First-principles data

Calculations on a slab model of the orthorhombic Pca21 Hf0.5Zr0.5O2 (001) surface (free-standing, 6 cation layers) (c polar axis, Hf and Zr ordered in alternate planes, 1×2 lateral cell, 2 pairs of OH⁻ (positive face) and H⁺ (negative face), 1 Ca at Hf sites plus 1 O vacancy per 53 Å² cell, dopants in the surface cation layer of the positive face) with LDA on r2SCAN+rVV10 geometries (remark: the same calculation in r2SCAN+rVV10 missed its lab check; includes a lasting rearrangement of the host; includes a rearrangement of a face with the dopants in the middle) yield a segregation energy from the film's middle (negative if favorable) of -0.643 eV per Ca.